First-principles data

Hf3PbO8 (Immm) by DFT (r2SCAN) → volume 12.9 Å³/atom